Calculated properties

| Crystal | Symmetry | Case | Functional | Remark | Result |
|---|---|---|---|---|---|
| uncovered (111) face of iridium | - | band of the C-H stretch of CH3 bonded to O (the highest in wavenumber of 3 such; one mode per cell) at the reacting site before the step OMe* + H* → MeOH (earlier: MeOH dissociates at a bond to H), 1.0 nm² supercell | r2SCAN+rVV10 | such values missed their lab check in r2SCAN+rVV10 | harmonic wavenumber 3031 cm^-1; 0→1 transition wavenumber (Morse oscillator estimate) 2879 cm^-1; ω_harm (D in place of H) 2238 cm^-1 |
| SiH3CH3* → CH3* + SiH3* step on Si-terminated tetragonal-phase MoSi2(112) at an Mo pre-coverage of 19.4 nm⁻² | - | 1.24 nm² surface supercell | harmonic transition-state theory on RPBE//rev-vdW-DF2 | an adsorbed state may be short-lived; it may split as it lands | log10 of the rate constant of the forward reaction in s⁻¹ at 200 °C 5.7; log10 of the rate constant of the forward reaction in s⁻¹ at 300 °C 6.8; log10 of the rate constant of the forward reaction in s⁻¹ at 400 °C 7.7 |
| WC | P-6m2 | Sn migration by the vacancy mechanism, on C's site, paired with a vacancy of C | RPBE on r2SCAN geometries | not checked against measurements; an upper bound; activation energies built on it missed their lab check | migration barrier within the (001) plane 3.69 eV; upper bound on the migration barrier for three-dimensional diffusion 5.22 eV; E_saddle,max (solute hops) − E_min (solute–vacancy pair) 3.13 eV |
| AlN | - | Ti_Al, defect charge -1, spin moment 2 μB, concentration 1·10²⁰ cm⁻³, RTA solution at T = 300 K, neglecting scattering by free electrons and holes | HSE06 (partly with r2SCAN force constants) + T-matrix and Boltzmann transport | the same calculation in r2SCAN missed its lab check on dopants that give free carriers; the defect's scattering is probably a little low; leaves out scattering by the defect's spin or reorientation | phonon frequency at 50% cumulative lattice thermal conductivity 3.5 THz; phonon mean free path at 50% cumulative thermal conductivity 280 nm |